Q: What does EAM (force field) give for the (100) ordered W₀.₂Mo₀.₈ surface in C2/m, monoclinic (film thickness 19.4 Å)?
A: The surface formation energy is 2.45 J m-2.

Task: estimate the PET-MAD-S 1.6 (machine-learned potential) result for the (100) Ag₄TiS₄ surface in I4̄2m, tetragonal (film thickness 11.8 Å).
Answer: surface formation energy 0.48 J m-2

Q: What does r²SCAN give for the (100) MgTaNbO₆ surface in P4̄2₁m, tetragonal (film thickness 9.5 Å)?
A: The surface formation energy is 1.15 J m-2.

Task: estimate the SevenNet-0 (machine-learned potential) result for the (100) PtNi₃ surface in C2/m, monoclinic (film thickness 12.7 Å).
Answer: surface formation energy 1.67 J m-2

Q: What does PET-OMat-S (machine-learned potential) give for the (001) surface of magnesium telluride (MgTe) in Fm3̄m, cubic (film thickness 9.0 Å)?
A: The surface formation energy is 0.27 J m-2.

Task: estimate the PBE result for the (10-10) surface of CoMn in R-3m (4.2 Å film) (remark: doubtful: it includes the strain energy of another functional's geometry).
Answer: surface formation energy 3.12 J m-2

Task: estimate the rSCAN result for the (100) WMoN surface in I4̄m2, tetragonal (film thickness 6.3 Å) (remark: doubtful: it includes the strain energy of another functional's geometry).
Answer: surface formation energy 2.08 J m-2

Q: What does MEAM (force field) give for the (110) Mn₂CoNi surface in P4/mmm, tetragonal (film thickness 6.1 Å)?
A: The surface formation energy is 1.49 J m-2.